When BaSrAgZn (F-43m) is calculated with r²SCAN, the Ba 5p orbital occupancy per atom is 6.0, the normalized first moment of the occupied Ba 5p projected density of states about EF is -13.96 eV, the Ag 4d orbital occupancy per atom is 9.9, the normalized first moment of the occupied Ag 4d projected density of states about EF is -4.74 eV, the Zn 3d orbital occupancy per atom is 10 and the normalized first moment of the occupied Zn 3d projected density of states about EF is -7.31 eV. When Mn2Cs3Cl7 (I4/mmm, tetragonal) is calculated with r2SCAN+U+rVV10, the spacing between the uppermost valence band and the next one of like spin is 0.00 eV. We ran r2SCAN+U shifted to the HSE06 gap on CrGdSeO6 (P-31c, trigonal) and found that its direct absorption onset at α = 1 μm⁻¹ is 3.92 eV, its calculated absorption edge offset above Eg is 0.11 eV, its direct absorption onset at α = 10 μm⁻¹ is 4.20 eV, its linear absorption coefficient (direct transitions, 589 nm) is 0.00 per μm and its ideal solar cell efficiency for a 0.5 μm thick absorber with direct absorption only is 0.1 %. We ran r²SCAN on AgSe2O5 (Pbcn, orthorhombic) and found that its hole effective mass along c is 1.5 m0, its hole effective mass along a is 2.5 m0 and its b-axis hole mass mh,b is 24 m0. When Mn2YPN (Cmcm, orthorhombic) is calculated with r²SCAN, the d ln μ/d ln V of the magnetic moment μ is 1.28 and the bulk modulus B is 113 GPa. When YSI (Pmmn, orthorhombic) is calculated with r2SCAN+rVV10 shifted to the HSE06 gap, the long-wavelength refractive index is 2.16, the electronic part of the relative permittivity (εel) is 4.67, the refractive index n (λ = 589 nm) is 2.27, the Δn (long-wavelength limit) is 0.087, the birefringence Δn at 589 nm is 0.109 and the reciprocal dispersive power is 15. When CoBaAs2 (Fmm2, orthorhombic) is calculated with r²SCAN, the DOS at the Fermi level is 0.40 per eV per atom. When In3Au2PtScY2 (Amm2, orthorhombic) is calculated with r²SCAN, the average partial charge on yttrium by Bader partitioning is 1.73 e, the average partial charge on scandium by Bader partitioning is 1.63 e, the average partial charge on platinum by Bader partitioning is -1.66 e, the average partial charge on gold by Bader partitioning is -1.80 e and the average partial charge on indium by Bader partitioning is 0.05 e. When IrZr6C4 (Cmcm, orthorhombic) is calculated with r²SCAN, the average partial charge on zirconium by Bader partitioning is 1.79 e, the average partial charge on iridium by Bader partitioning is -2.37 e and the average partial charge on carbon by Bader partitioning is -2.09 e. When AlNi8Y3 (R3m, rhombohedral) is calculated with r²SCAN, the L* (CIELAB colour) is 79, the a* coordinate in CIELAB color space is 1, the CIELAB b* is 4 and the C* value in CIELAB color space is 4. We ran r2SCAN+U+rVV10 on KCoIrCl6 (C2) and found that its local magnetic moment on Co is 2.67 μB. We ran r²SCAN on CsK3Cd2H8 (P-3m1) and found that its calculated bandgap energy is 3.1 eV. We ran r²SCAN on TiZrSbAs (P-6m2, hexagonal) and found that its B0 is 112 GPa. We ran r2SCAN+rVV10 on PaCaRb2Te4 (P2/m, monoclinic) and found that its formation energy per atom is -1.4 eV atom⁻¹. When OsLuB2 (Pnma, orthorhombic) is calculated with r²SCAN, the small-sphere absorption in water over the 400–700 nm range is 12 μm²/μm³ and the small-sphere absorption in water over the 700–1350 nm range is 4.4 μm²/μm³. We ran r²SCAN on PbAg3Na4F12 (Im-3, cubic) and found that its density of states effective mass for electrons is 31 m0, its effective density of states in the conduction band at 300 K is 4.3e+21 cm⁻³, its CB1–CB2 separation within the CBM spin channel is 0.00 eV, its separation between Ec↑ and Ec↓ is 3.46 eV, its density-of-states mass md* for holes is 31 m0 and its effective density of states in the valence band at 300 K is 4.2e+21 cm⁻³. We ran r²SCAN on IrFe2Ti (P4/mmm, tetragonal) and found that its avg. Im ε_inter for λ from 800 to 2500 nm is 41. When AuAc2P2O (C2/m, monoclinic) is calculated with r²SCAN, the calculated bandgap energy is 0.1 eV. We ran r2SCAN shifted to the HSE06 gap on AgH3F4 (R-3c, rhombohedral) and found that its long-wavelength refractive index is 1.46, its electronic part of the relative permittivity (εel) is 2.14, its refractive index n (λ = 589 nm) is 1.47, its Δn (long-wavelength limit) is 0.037, its birefringence Δn at 589 nm is 0.037 and its reciprocal dispersive power is 84. When Y8S11 (Cmcm, orthorhombic) is calculated with r²SCAN, the mean Bader basin volume V_Bader of Y is 14.8 Å³ and the mean Bader basin volume V_Bader of S is 28.8 Å³. We ran r²SCAN on Ca2SnGe (P21/m) and found that its interband imaginary permittivity ε″ at 0.5 eV is 3.6, its interband imaginary permittivity ε″ at 0.75 eV is 5.0, its interband imaginary permittivity ε″ at 1 eV is 6.2, its interband imaginary permittivity ε″ at 1.25 eV is 3.7, its interband imaginary permittivity ε″ at 1.5 eV is 6.5 and its interband imaginary permittivity ε″ at 2 eV is 11. We ran r²SCAN on V9O25P (I-4, tetragonal) and found that its V 3d orbital occupancy per atom is 2.9, its normalized first moment of the occupied V 3d projected density of states about the VBM is -3.76 eV, its P 3p orbital occupancy per atom is 1.0, its normalized first moment of the occupied P 3p projected density of states about the VBM is -5.74 eV, its O 2p orbital occupancy per atom is 4.7 and its normalized first moment of the occupied O 2p projected density of states about the VBM is -2.81 eV. When MnHfSb2 (P-3m1, trigonal) is calculated with r²SCAN, the interband imaginary permittivity ε″ at 3 eV is 14 and the interband imaginary permittivity ε″ at 5 eV is 10. We ran HSE on Tm6SeO12 (R-3, rhombohedral) (remark: 4f levels left out) and found that its calculated direct band gap is 4.00 eV. When ScAlGe2 (P4/mmm) is calculated with r²SCAN, the Vzz at the Al nucleus is 1.54 ×10²¹ V/m², the asymmetry parameter η of the Al EFG tensor is 0.00, the magnitude of the Al quadrupole coupling constant is 5.47 MHz, the highest ν_NQR(Al) is 1.64 MHz, the Vzz at the Ge nucleus is 10.2 ×10²¹ V/m² and the asymmetry parameter η of the Ge EFG tensor is 0.69. We ran r²SCAN on La2PdSn8 (P4/mmm) and found that its width of the hyperbolic frequency range is 0.00 eV and its avg. Im ε_inter for λ from 800 to 2500 nm is 69. When AgK2RbBr5 (Cmc21, orthorhombic) is calculated with r2SCAN+rVV10, the Br 4p orbital occupancy per atom is 5.6 and the normalized first moment of the occupied Br 4p projected density of states about the VBM is -1.63 eV. When Ti2C (Pnma, orthorhombic) is calculated with r²SCAN, the worst-axis resistivity scaling figure of merit ρ0 × λ is 23.0 ×10⁻¹⁶ Ω m². We ran r²SCAN on NdCu4Ag (F-43m) and found that its formation energy per atom is -0.2 eV atom⁻¹. When AgBaSb (P63/mmc, hexagonal) is calculated with r2SCAN+rVV10, the Sb 5p orbital occupancy per atom is 4.6 and the normalized first moment of the occupied Sb 5p projected density of states about the VBM is -2.31 eV. We ran r2SCAN+rVV10 on PuScNaBr6 (P-31c, trigonal) and found that its volume per atom is 31 Å3/atom. We ran r²SCAN on RhSrPF (P4/nmm, tetragonal) and found that its ε′(633 nm) is 7.9 and its imaginary part of the dielectric constant at a wavelength of 633 nm is 3.5.